First-principles data

formula	space group	system	method	result
IrMo₆Si	Pm-3, cubic	-	r2SCAN	net moment 0.00 μB per atom
ThRhH6	R-3m	-	PBEsol	calculated band gap 0.00 eV
As₂MnNi	P-3m1, trigonal	-	r2SCAN	volume 15.4 Å³ per atom
PtBrF	P3m1	-	r2SCAN+rVV10	density 7.99 g/cm³; energy above competing phases 69 meV/atom; cohesive energy 3.55 eV/atom
Be₄CaGe₂Rh	P4/mmm, tetragonal	-	r2SCAN	density 4.64 g/cm³; energy above competing phases 300 meV/atom; cohesive energy 3.99 eV/atom; states at Fermi level 0.32 per eV per atom
SrSnN2	R-3m	-	G0W0@r2SCAN (with r2SCAN's spin-orbit coupling added)	calculated least direct gap by G0W0 with spin-orbit coupling 2.08 eV; calculated excess of the least direct gap over the band gap by G0W0 with spin-orbit coupling 0.00 eV
CsIn₉Ir₂	P6/mmm, hexagonal	-	r2SCAN	net moment 0.00 μB per atom
Ag₂Te₄ThTl₂	C2/m, monoclinic	-	r2SCAN+rVV10	density 8.09 g/cm³; energy above competing phases 8 meV/atom; cohesive energy 3.72 eV/atom
cesium chromium trichloride	I4/mcm, tetragonal	-	HSE06+D3	calculated least direct gap 3.05 eV; density 3.72 g/cm³
KHCl2	Pnnm	-	r2SCAN+rVV10	density 1.70 g/cm³; energy above competing phases 35 meV/atom; cohesive energy 2.93 eV/atom
AsBaCo₂Ge	I4mm, tetragonal	-	r2SCAN	density 6.71 g/cm³; cohesive energy 4.13 eV/atom; states at Fermi level 0.501 per eV per atom
ISiY₂	P6₃/mmc, hexagonal	pair: I Si	a learned potential	cost of the cheapest exchange of two atoms by a learned potential 1.88 eV; height of the lowest other order in a small cell by a learned potential 239 meV per atom
Ag₃Bi₂K₂Rb	R-3m, rhombohedral	-	r2SCAN	energy of formation -0.35 eV per atom
Cr2Se2IBr	Pmmm	-	r2SCAN+rVV10	calculated least direct gap 0.22 eV
lutetium tritelluride	Cmcm, orthorhombic	wavelength: 633, thickness: 10	r2SCAN, from the optical spectrum	plasma energy of the free electrons 6.21 eV
CsO₂Y	P6₃/mmc, hexagonal	-	HSE06	net moment 0.00 μB per atom